DFT results

- SnMgTiTe4 in R3m: rVV10 cell volume per atom 31 Å³/atom
- (0001) InGaO3 surface in R-3, rhombohedral, thickness t = 9.4 Å: PBE+D3(BJ) E_vac − E_VBM 6.5 eV
- (0001) K3P surface in P6_3/mmc, hexagonal, thickness t = 15.2 Å: DFT-PBEsol calculated min. direct gap 0.331 eV
- MgNiO2 in R-3m, rhombohedral, neutral hydrogen interstitial defect, 28-atom supercell, referenced to the pure elements: AM05 (remark: doubtful: it includes the strain energy of another functional's geometry) energy of formation 1.3 eV